Calculated properties

At the r²SCAN+rVV10 level, a free-standing (100) film of 6 cation layers cut from polar orthorhombic (Pca21) Hf0.5Zr0.5O2 (polar axis c, Hf and Zr in alternate planes, with 1 × (3 O replaced by 2 N) on each face per 26 Å² cell) (remark: not checked against measurements) shows a mean bond length of N bound to 4 cations (at the polarization's positive face) of 2.14 Å, a mean Bader charge of N bound to 4 cations (at the polarization's positive face) of -1.68 e, a mean bond length of O bound to 2 cations (at the polarization's positive face) of 2.02 Å, a mean Bader charge of O bound to 2 cations (at the polarization's positive face) of -1.30 e, a mean bond length of O bound to 4 cations (at the polarization's positive face) of 2.22 Å and a mean Bader charge of O bound to 4 cations (at the polarization's positive face) of -1.38 e.